First-principles data

SevenNet-0 (machine-learned potential) run on CuNi3Al4 in P4/mmm finished: heat of formation = -0.57 eV/atom